Computed values

## MgZn3Se4 in P-43m, K on Zn's site, an ordered alloy
DD-RSH-CAM results
remark: this charge state isn't settled
distance from the K atom to its nearest neighbour, Se (charge +3): 2.94 Å
displacement of the K atom from the lattice site (charge +3): 1.45 Å
distance from the K atom to its nearest neighbour, Se (charge +1): 2.90 Å
displacement of the K atom from the lattice site (charge +1): 1.81 Å
distance from the K atom to its nearest neighbour, Se (charge 0): 2.90 Å
displacement of the K atom from the lattice site (charge 0): 0.45 Å